Crystal; Case; Theory; Remark; Result
low-density amorphous structure of InGaZnO4 at 5.24 grams per cubic centimetre; "O atom (bonded to 2 In and 2 Zn; 3.20 Å from the defect) at an O vacancy (charge +2; the missing O was bonded to 2 In and 1 Zn; nearest metals In at 2.0 Å, In at 2.1 Å, Zn at 2.3 Å, Ga at 3.1 Å and Zn at 3.2 Å)"; HSE06 on r2SCAN geometries; "such values missed their lab check; a learned potential made the glass; includes a lasting rearrangement of the glass; the sign means little, as η is near 1"; oxygen-17 quadrupolar coupling C_Q -1.72 MHz
SiOCH model surface of methylated a-SiO2 (2.8 Si-CH3/nm², 1.4 OH/nm²); "reaction O-H* + Ru(cymene)(chd) → O-Ru(chd)(cymene·H)* (Ru(cymene)(chd) = (1,3-cyclohexadiene)(p-cymene)ruthenium) at a full inhibitor layer of acetic acid (bound by AcOH + OH* → C2H3O2* + H2O; 0.7 per nm²), 1.45 nm² periodic slab model"; r2SCAN+rVV10; "not checked against measurements; one patch of a glass that a learned potential made; the slab may have a lower form"; final-state energy with products adsorbed, relative to reactants at infinite separation 0.65 eV